According to r2SCAN, CoIr4V5 (space group P4/mmm) has a volume of 13.4 A^3/atom.
According to r2SCAN, Bi3Ni2Te (space group C2/m) has a CIELAB lightness of 80, a CIELAB a* of 0.00, a b* (CIELAB color) of 2 and a CIELAB chroma of 2.